DFT results

Al₃AuLa₃Si₂ (space group P6̄2m), (101̄0) face, 12.5 Å film / MACE-MPA-0 (machine-learned potential) / surface energy per unit area 0.91 J/m2
CoFe₆ (space group R3̄m), (0001) face, 17.0 Å film / DFT-PBEsol / surface energy per unit area 3.17 J/m2
HfN (hafnium(III) nitride) (space group P6₃/mmc), (101̄0) face, 13.5 Å film / MS-B86bl (remark: doubtful: it includes the strain energy of another functional's geometry) / surface energy per unit area 2.09 J/m2
AsCuPdSbSr (space group P4/nmm), (100) face, 4.5 Å film / vdW-DF3-opt1 (remark: doubtful: it includes the strain energy of another functional's geometry) / surface energy per unit area 0.83 J/m2